| crystal | symmetry | functional | remark | energy relative to the composition-weighted average of Ti3WZn2 and Sc3WZn2 in their P4/mmm forms [meV atom⁻¹] |
|---|---|---|---|---|
| Sc3Ti3W2Zn4 | I4/mmm | r2SCAN+D3(BJ)-ATM | doubtful: the cell and its end members may not have kept one structure | 16.80 |